DFT results

TlGeIBr₂ in Cm, #8 by HSE06 with spin-orbit coupling → Rashba parameter at the valence band maximum (HSE06) 0.31 eV Å, overall proportion of CBM spin polarization along one axis from HSE06 54 %, difference between the minimum direct gap and the fundamental gap (HSE06+SOC) 0.04 eV, HSE06 overall share of valence-band-edge spins along a single axis 53 %, valley splitting at the valence band maximum (HSE06) 0.000 meV
LuCuTe2 in P3m1, temperature: 600, bands: hse06, carriers: electrons, doping: 20 by strained cells' stresses (r2SCAN+rVV10) → AMSET input longitudinal modulus 95 GPa